Simulation summary

crystal & space group & case & measured & method & remark & result \\
\hline
LaNiSi & I41md & -4.5% biaxial strain in the (001) plane & - & GGA-PBEsol & - & density of states within about 0.2 eV of the Fermi level 0.807 states/eV per atom; energy relative to the unstrained cell 36.98 meV/atom; mean in-plane stress, positive in tension -5.938 GPa \\
AlB2-type HfB2 & P6/mmm & +1.6% biaxial strain in the (0001) plane & - & LDA (VWN)+SOC & - & density of states within about 0.2 eV of the Fermi level 0.106 states/eV per atom \\
Mn2Fe3 & Fmmm & - & - & GGA-PBEsol & - & density of states within about 0.2 eV of the Fermi level 1.309 states/eV per atom; spin polarisation near the Fermi level 46.56 %; largest spin moment on one atom 2.033 μB \\
LaIr5 & No. 191 & - & - & r²SCAN & - & density of states within about 0.2 eV of the Fermi level 1.248 states/eV per atom \\
ordered Si2.5Ge0.5C2 & No. 119 & +1.5% uniaxial strain along [001] & - & GGA-PBEsol & doubtful: the k-mesh, or the interpolation on it, may be too coarse & density of states within about 0.2 eV of the Fermi level 0.141 states/eV per atom \\
SnCuO2 & No. 99 & - & - & vdW-DF & - & density of states within about 0.2 eV of the Fermi level 0.454 states/eV per atom; mean Fermi velocity 3.106 10⁵ m/s \\
fcc ruthenium metal & - & - & - & r2SCAN+rVV10 & - & density of states within about 0.2 eV of the Fermi level 1.028 states/eV per atom; energy relative to the hcp structure 134.3 meV/atom \\
RuCoNiSi6 & No. 156 & at 15 GPa & - & GGA-PBE & - & density of states within about 0.2 eV of the Fermi level 0.317 states/eV per atom \\
TaVN2 & No. 187 & - & - & DFT-LDA & doubtful & density of states within about 0.2 eV of the Fermi level 0.099 states/eV per atom \\
WTaC2 & No. 123 & on the lattice of NbTaC2 & - & revPBE & - & density of states within about 0.2 eV of the Fermi level 0.431 states/eV per atom; mean Fermi velocity 7.831 10⁵ m/s \\
Au3In4Sn2 & No. 164 & - & - & r²SCAN & - & density of states within about 0.2 eV of the Fermi level 0.329 states/eV per atom \\
Ti5C2N3 & No. 12 & - & - & LAK & - & density of states within about 0.2 eV of the Fermi level 0.330 states/eV per atom \\
Zr5C2N3 & No. 12 & on the lattice of Ti5C2N3 & - & LAK & - & density of states within about 0.2 eV of the Fermi level 0.208 states/eV per atom \\
AuAlSe2 & No. 156 & - & - & r²SCAN & - & density of states within about 0.2 eV of the Fermi level 0.161 states/eV per atom; mean Fermi velocity 3.526 10⁵ m/s \\
B2 CoAl & Pm-3m & - & Young's modulus 294 GPa (B2) & DFT-LDA & - & density of states within about 0.2 eV of the Fermi level 0.405 states/eV per atom; mean Fermi velocity 3.380 10⁵ m/s; shear modulus (Hill average) 127.0 GPa; Young's modulus (Hill average) 315.8 GPa; elastic constant C11 325.3 GPa; elastic constant C12 145.0 GPa \\
Nb2O3Se & No. 156 & - & - & PBE+D2 & - & density of states within about 0.2 eV of the Fermi level 1.014 states/eV per atom \\
PtCoNiSi6 & No. 156 & - & - & GGA-PBE & - & density of states within about 0.2 eV of the Fermi level 0.194 states/eV per atom \\
RuPd2Ni3Si3 & Amm2 & - & - & RPBE & - & density of states within about 0.2 eV of the Fermi level 0.466 states/eV per atom \\
Au3Ag3Sn2 & No. 38 & -3.6% biaxial strain in the (001) plane, other dimensions held & - & GGA-PBE & doubtful & density of states within about 0.2 eV of the Fermi level 0.281 states/eV per atom; energy relative to the unstrained cell 33.71 meV/atom \\
hafnium trichloride (HfCl3) & No. 193 & at 2 GPa & - & revTPSS & doubtful & density of states within about 0.2 eV of the Fermi level 0.344 states/eV per atom \\
NaCl-type lanthanum monosulfide & - & - & - & GGA-PBEsol & - & density of states within about 0.2 eV of the Fermi level 0.547 states/eV per atom; mean Fermi velocity 7.215 10⁵ m/s; shear modulus (Hill average) 43.33 GPa; Young's modulus (Hill average) 112.1 GPa; elastic constant C11 221.9 GPa; elastic constant C12 24.66 GPa \\
ZrWC & No. 156 & on the lattice of TiWC & - & r²SCAN & - & density of states within about 0.2 eV of the Fermi level 0.490 states/eV per atom; mean Fermi velocity 2.625 10⁵ m/s \\
ordered Hf0.25Ti0.75Si & No. 6 & +3% biaxial strain in the (001) plane, other dimensions held & - & GGA-PBEsol & - & density of states within about 0.2 eV of the Fermi level 0.317 states/eV per atom; energy relative to the unstrained cell 29.31 meV/atom; mean in-plane stress, positive in tension 9.932 GPa \\
RuNiGaAl & No. 99 & -3% biaxial strain in the (001) plane & - & GGA-PBEsol & - & density of states within about 0.2 eV of the Fermi level 0.370 states/eV per atom; mean Fermi velocity 5.203 10⁵ m/s; energy relative to the unstrained cell 22.93 meV/atom; mean in-plane stress, positive in tension -9.772 GPa \\
Ag2Cu3InSn2 & No. 6 & at 4.5 GPa & - & r²SCAN & - & density of states within about 0.2 eV of the Fermi level 0.317 states/eV per atom \\
NiSi2 & Fm-3m & +3% biaxial strain in the (001) plane & - & SCAN & - & density of states within about 0.2 eV of the Fermi level 0.283 states/eV per atom; mean Fermi velocity 6.859 10⁵ m/s \\
ordered Ag2Sb0.5As0.5 & No. 99 & - & - & GGA-PBEsol & - & density of states within about 0.2 eV of the Fermi level 0.422 states/eV per atom \\
PtPdSi2 & P21/m & -3% biaxial strain in the (001) plane, other dimensions held & - & r2SCAN+rVV10 & - & density of states within about 0.2 eV of the Fermi level 0.215 states/eV per atom \\
BFN (Ba2FeNbO6) & No. 123 & -1.6% biaxial strain in the (110) plane & - & GGA-PBE & - & density of states within about 0.2 eV of the Fermi level 0.217 states/eV per atom; spin polarisation near the Fermi level -47.13 %; largest spin moment on one atom 3.805 μB; energy relative to the unstrained cell 5.787 meV/atom; mean in-plane stress, positive in tension -4.279 GPa \\
ZrReS2Te2 & No. 187 & at 1 GPa & - & r2SCAN+rVV10 & - & density of states within about 0.2 eV of the Fermi level 0.893 states/eV per atom \\
YRe2SiC & No. 63 & +0.75% uniaxial strain along [100] & - & GGA-PBE & - & density of states within about 0.2 eV of the Fermi level 0.423 states/eV per atom \\
SnSiTe & P4/nmm & - & - & r2SCAN+rVV10 & - & density of states within about 0.2 eV of the Fermi level 0.379 states/eV per atom \\